Computed values

LDA predicts that a neutral O vacancy (next to 2 Ru and 1 W) in NbWRu2O8 (Pmmm) (36-atom cell, from the pure elements) (remark: doubtful: it includes the strain energy of another functional's geometry) has a defect formation energy of 4.81 eV.
HSE06 gives a neutral Pd-site vacancy in Pd2Te3 (R-3m) (supercell of 35 atoms, under tellurium-rich conditions) (remark: doubtful: it includes the strain energy of another functional's geometry) a defect formation energy of 0.03 eV.
r2SCAN+rVV10 predicts that a neutral S-on-Te antisite (site 3 of 3) in Mo4S3Se2Te3 (Pm) (24-atom cell, from the pure elements) has a defect formation energy of -1.03 eV.
LDA gives a neutral Sb vacancy (site 2 of 6) in InGa7As2Sb6 (P1) (32-atom cell, from the pure elements) (remark: doubtful: it includes the strain energy of another functional's geometry) a defect formation energy of 3.24 eV.
r2SCAN predicts that a neutral Br-on-Y antisite defect in a sheet of YBr3 (supercell of 32 atoms, under bromine-rich conditions) has a defect formation energy of 1.86 eV.
PBEsol predicts that a neutral In vacancy (site 2 of 2) in TiPt12In3 (P4/mmm) (32-atom cell, from the pure elements) has a defect formation energy of 2.97 eV.
MACE-MPA-0 (machine-learned potential) gives a neutral P-on-As antisite defect (site 2 of 3) in Ga6PAs5 (P-4m2) (24-atom supercell, referenced to the pure elements) a defect formation energy of -0.18 eV.
PET-MAD-S 1.6 (machine-learned potential) gives a neutral Ge-site vacancy (site 1 of 5) in ordered Sn0.125Ge0.875 (C2/m) (supercell of 32 atoms, under germanium-rich conditions) a defect formation energy of 2.06 eV.